Simulation summary

the bcc W(110) / 4 atomic planes of rock-salt TiN(001) / bcc W(110) junction, listed from the bottom up, matched at 15:12:15 surface cells, strained by up to 2.2%, each crystal's close-packed rows turned from the last one's by 8° then 8° by r2SCAN (remark: an idealized interface) → Bader charge per area on the lower W (positive = electron loss) 1.0 e/nm², net Bader charge per unit area of the TiN -1.9 e/nm², net sheet charge density of the upper W (Bader partitioning) 1.0 e/nm²
bcc W(110) / C11b WSi2(110) junction, lower crystal first, 10:4 ratio of surface cells, max. strain 0.5%, 5° between close-packed directions of adjacent crystals by r2SCAN (remark: an idealized interface) → Bader charge per area on the lower W (positive = electron loss) 1.6 e/nm², upper-WSi2 net Bader charge per unit area -1.6 e/nm²
bcc W(110) / 4 atomic planes of Mo2N (fcc metal with ordered N in half of its octahedral holes)(001) / bcc W(110) junction, bottom-to-top order, 8:3:8 commensurate interface supercell (surface cells per layer), max. strain 2.7%, layer-to-layer twist of close-packed rows 8°, then 8° by r2SCAN (remark: an idealized interface; a layer is distorted or partly rebuilt) → Bader charge per area on the lower W (positive = electron loss) 1.4 e/nm², net Bader charge per unit area of the Mo2N -2.7 e/nm², net sheet charge density of the upper W (Bader partitioning) 1.4 e/nm²
bcc W(110) / C11b MoSi2(110) junction, lower crystal first, 10:4 ratio of surface cells, max. strain 0.6%, 4° between close-packed directions of adjacent crystals by r2SCAN (remark: an idealized interface) → Bader charge per area on the lower W (positive = electron loss) 1.4 e/nm², upper-MoSi2 net Bader charge per unit area -1.4 e/nm²